First-principles data

r²SCAN+D3(BJ)+SOC predicts that the Ti3Pd3Ge2Si (10-10) surface (#189) (11.3 Å film) (remark: doubtful: it includes the strain energy of another functional's geometry) has a surface energy per unit area of 2.52 J m⁻².
DFT-HSE06 predicts that the (001) surface of ScPtAl (Pnma) (15.0 Å film) (remark: doubtful: it includes the strain energy of another functional's geometry) has a surface energy per unit area of 1.75 J m⁻².
DFT-PBEsol predicts that a (0001)-oriented surface of cobalt gallium germanide Co2GaGe2 (#164) (9.4 Å film) has a surface energy per unit area of 1.27 J m⁻².
DFT-HSE06 predicts that the intermetallic YNi4GaAl2 (11-20) surface (#166) (10.0 Å film) (remark: doubtful: it includes the strain energy of another functional's geometry) has a surface energy per unit area of 1.66 J m⁻².
PET-OMat-S (machine-learned potential) predicts that the intermetallic ZrTi2Mn (110) surface (#123) (4.2 Å film) has a surface energy per unit area of 1.51 J m⁻².
r²SCAN+D4+SOC gives the (100) surface of BaMgS2 (Pmmn) (12.5 Å film) (remark: doubtful: it includes the strain energy of another functional's geometry) a surface energy per unit area of 0.72 J m⁻².
r²SCAN+D3(BJ)-ATM+SOC gives the intermetallic HfPd5In4 (110) surface (#123) (9.4 Å film) (remark: doubtful: it includes the strain energy of another functional's geometry) a surface energy per unit area of 1.18 J m⁻².
DFT-PBEsol gives the intermetallic MoPt2Ag (110) surface (#123) (3.9 Å film) a surface energy per unit area of 2.29 J m⁻².
HISS predicts that the intermetallic W2Al5 (100) surface (#127) (18.2 Å film) (remark: doubtful: it includes the strain energy of another functional's geometry) has a surface energy per unit area of 2.38 J m⁻².
DFT (LDA) predicts that the intermetallic TiMo3 (110) surface (#225) (11.0 Å film) (remark: doubtful: it includes the strain energy of another functional's geometry) has a surface energy per unit area of 2.96 J m⁻².
SevenNet-l3i5 (machine-learned potential) predicts that a (010)-oriented surface of zinc titanium oxide ZnTiO3 (#2) (9.7 Å film) has a surface energy per unit area of 0.54 J m⁻².
DFT-r2SCAN gives a (010)-oriented surface of calcium gallium germanide Ca3Ga2Ge2 (#71) (8.9 Å film) a surface energy per unit area of 1.05 J m⁻².
DFT-r2SCAN gives the ThNCl (100) surface (#129) (12.1 Å film) a surface energy per unit area of 0.98 J m⁻².
HISS predicts that a (100)-oriented surface of indium aluminum nitride InAl2N3 (#44) (9.6 Å film) (remark: doubtful: it includes the strain energy of another functional's geometry) has a surface energy per unit area of 2.06 J m⁻².
DFT-PBEsol predicts that a (100)-oriented surface of silver aluminum oxide AgAlO2 (#33) (10.7 Å film) has a surface energy per unit area of 1.16 J m⁻².
DFT-r2SCAN gives the (11-20) surface of In5NP3As (R3m) (4.1 Å film) a surface energy per unit area of 0.46 J m⁻².
DFT-HSE06 predicts that a (100)-oriented surface of calcium iridium platinum silicide CaIrPtSi2 (#129) (4.1 Å film) (remark: doubtful: it includes the strain energy of another functional's geometry) has a surface energy per unit area of 1.55 J m⁻².
DFT-HSE06 gives a (010)-oriented surface of lanthanum indium oxide LaInO3 (#11) (8.2 Å film) a surface energy per unit area of 0.85 J m⁻².
DFT-PBEsol gives the (0001) surface of GaSb (R-3m) (14.2 Å film) a surface energy per unit area of 0.69 J m⁻².
r²SCAN+SOC predicts that the (110) surface of CaMgYZn (F-43m) (5.2 Å film) has a surface energy per unit area of 0.69 J m⁻².
DFT-HSE06 gives the intermetallic TiTa2W8 (100) surface (#12) (15.6 Å film) (remark: doubtful: it includes the strain energy of another functional's geometry) a surface energy per unit area of 3.71 J m⁻².
DFT-PBEsol predicts that a (110)-oriented surface of barium copper arsenide BaCuAs (#109) (9.4 Å film) has a surface energy per unit area of 0.64 J m⁻².
DFT-HSE06 gives the Pb2SSe (100) surface (#129) (13.0 Å film) a surface energy per unit area of 0.23 J m⁻².
rVV10 predicts that the (11-20) surface of CaAuSb (P63mc) (7.0 Å film) (remark: doubtful: it includes the strain energy of another functional's geometry) has a surface energy per unit area of 0.80 J m⁻².